Ge2Sn2TeSSe2 in No. 8; vdW-DF-cx; alloy formation enthalpy from the Cm parent compounds GeSnSSe and GeSnTeSe: 8.335 meV/atom